Calculated properties

formula, symmetry, system, theory, remark, result, experiment
MnFePt6, Fm-3m, -, DFT-PBE, -, bulk modulus 221 GPa, -
Ni2AgCu, Fm-3m, -, PET-OMat-S (machine-learned potential), -, lowest optical phonon at the zone centre (negative if imaginary) 162.7 cm⁻¹, -
CdZnSSe, P3m1, -, Stillinger-Weber (force field), -, lowest optical phonon at the zone centre (negative if imaginary) 93.66 cm⁻¹, -
H2O (water), P4_2nm, +1.2% [001] uniaxial strain, r2SCAN+D3(BJ), -, electron effective mass 0.45 m_e, -
ordered In0.4Ga0.2Al0.4Sb, Cm, under biaxial strain of -4.5% in the (001) plane, DFT-r2SCAN, -, longest distance from Al to its first shell of neighbours 2.652 Å; strain normal to the (001) plane 3.773 %, -
Si3C, R3m, -3% uniaxial strain along [1-100], DFT-PBE, -, lattice constant a 3.325 Å; lattice constant c 17.95 Å; density 2.757 g/cm³; mean distance to the nearest neighbour 2.018 Å; shortest distance from Si to its first shell of neighbours 1.915 Å; longest distance from Si to its first shell of neighbours 2.352 Å, -
PdNiGeSi, Pm, +2.4% [100] uniaxial strain, DFT-PBEsol, -, density of states within about 0.2 eV of the Fermi level 0.299 states/eV per atom, -
wurtzite boron nitride, -, under biaxial strain of +1% in the (10-10) plane, DFT-PBEsol, -, lowest optical phonon at the zone centre (negative if imaginary) 465.7 cm⁻¹, -
Cu2PbGeS4, I-4, -, PET-MAD-S 1.6 (machine-learned potential), without LO-TO splitting, highest zone-center phonon 335 cm-1, -
ZrSnS4, -, "isolated sheet, strained +0.5% along both in-plane axes", WC, -, "energy relative to the unstrained cell 0.383 meV/atom; mean in-plane stress, positive in tension 0.412 N/m", -
NbAg, P6_3/mmc, fixed NbCu cell, DFT-PBEsol, -, mean distance to the nearest neighbour 2.452 Å; mean distance from the Ag site to its 8 nearest neighbours 2.513 Å, -
ZrS2 (zirconium(IV) sulfide), Pca2_1, -0.75% [100] uniaxial strain, RPBE, -, computed band gap 0.97 eV, unstrained ZrS2 (P-3m1): band gap 1.7 eV
RuIr3Ni2, P3m1, -, DFT-r2SCAN, -, density of states within about 0.2 eV of the Fermi level 1.177 states/eV per atom, -
W2SSe3, P3m1, "+1.5% uniaxial strain along [1-100], other dimensions held", DFT (LDA), -, computed smallest direct gap 1.135 eV, -
ordered Mg0.8Cd0.2S, R3m, -, PBE+D3(BJ), -, formation energy -1.35 eV/atom, -
ordered In0.5Ga0.5S, P-6m2, -, HSE06@PBE, -, computed smallest direct gap 1.820 eV, -